crystal & space group & case & method & hole conductivity effective mass (directional harmonic mean) [m_e] \\
\hline
Be2Zn3S5 & R3m & P = 10 GPa & r2SCAN & 0.530 \\